At the DFT (LDA) level, WSeO6 (space group R-3) (remark: doubtful: it includes the strain energy of another functional's geometry) shows an excess enthalpy over a mechanical mixture of R-3c WO3 and R-3c SeO3 of -9.525 meV/atom.
According to DFT-HSE06, rhombohedral W3SeO12 (space group R-3, rhombohedral) (remark: doubtful: it includes the strain energy of another functional's geometry) has an excess enthalpy over a mechanical mixture of R-3c WO3 and R-3c SeO3 of -2.742 meV/atom.